Computed values

crystal, space group, system, theory, remark, result
low-density amorphous InGaZnO4 (5.53 g/cm³), -, "O atom (bonded to 1 In and 2 Ga at 1.85 to 2.15 Å), melt-quench model no. 3, without defects", LAK on r2SCAN geometries, such values missed their lab check; a learned potential made the glass, quadrupole coupling C_Q of ¹⁷O 5.06 MHz
clean TiN(100), -, "reaction MoF6 → MoF6* (between the inhibitors) at a full inhibitor layer of butanal (bound by butanal → C4H7O* + ½ H2; 5.6 per nm²), less one molecule per cell,, surface cell area 1.78 nm², p = 10 Pa", transition-state theory on optB88-vdW//r2SCAN+rVV10, "not checked against measurements; a lower path may exist; from a constrained structure, not a true saddle; the top may be a constrained point on the way into the layer; with estimated vibrations", "log10 of the net rate per site in s⁻¹, ignoring competing reactions (250 °C) -5.6; log10 of the net rate per site in s⁻¹, ignoring competing reactions (400 °C) -1.3; log10 of the net rate per site in s⁻¹, ignoring competing reactions (550 °C) -0.6"
anatase polymorph of TiO2 with 1 In and 1 V incorporated substitutionally at Ti sites for every 8 formula units, -, "lowest arrangement found, stress-free, space group Cmm2, the ideal anatase cell's axes a ≤ b", GGA-PBEsol, the same calculation in PBEsol on the r2SCAN+rVV10 structure missed its lab check, optical permittivity along a 6.71; optical permittivity along b 6.36; optical permittivity along c 5.76
N occupying the oxygen site in amorphous 10:1:1 In-Ga-Zn oxide, -, "site-averaged, E_F at the CBM, relative to ½N2 and ½O2", HSE06 hybrid DFT, "a learned potential made the glass; not checked against measurements, and a related check on crystals missed", formation energy (charge +1) 5.05 eV; formation energy (charge -1) 4.30 eV
amorphous In-Ga-Zn-O (In:Ga:Zn = 3:2:1), -, "O atom (bonded to 3 In and 1 Ga; 2.88 Å from the defect) at an O vacancy (charge +2; the missing O was bonded to 2 In and 2 Ga; nearest metals In at 2.2 Å, Ga at 2.2 Å, Ga at 2.3 Å, In at 2.4 Å and In at 3.0 Å)", r2SCAN meta-GGA, such values missed their lab check; a learned potential made the glass; includes a lasting rearrangement of the glass, quadrupole coupling C_Q of ¹⁷O 2.09 MHz; field-gradient asymmetry η 0.42
reaction 2 Al(CH3CH(CH2)CH3)3(g) + RhCp(CO)2(g) → RhAl(s) + AlCp(g) + 6 CH3C(CH2)CH3(g) + 2 CO(g) + 3 H2(g), -, -, rev-vdW-DF2, "this method missed its lab check, putting depositions too far uphill", electronic reaction energy 4.08 eV; reaction free energy with each gas at 1 bar (200 °C) -3.13 eV; reaction free energy with each gas at 1 bar (300 °C) -4.42 eV; reaction free energy with each gas at 1 bar (400 °C) -5.71 eV
Al7BN8, Cm, "tantalum on the aluminum site, ordered alloy, 4-fold N-coordinated 4b site, mean host bond length 1.90 Å, pure-element chemical potentials", r2SCAN with HSE06 band edges, not checked against measurements, formation energy with Fermi level in mid gap 1.83 eV; most stable charge with Fermi level in mid gap 2 e
Zn3N2, Ia-3, -, rev-vdW-DF2, -, "highest phonon frequency, without LO-TO splitting 575 cm-1; zero-point energy 0.049 eV/atom; vibrational entropy at 298 K per mole of formula units 134.3 J/(mol K)"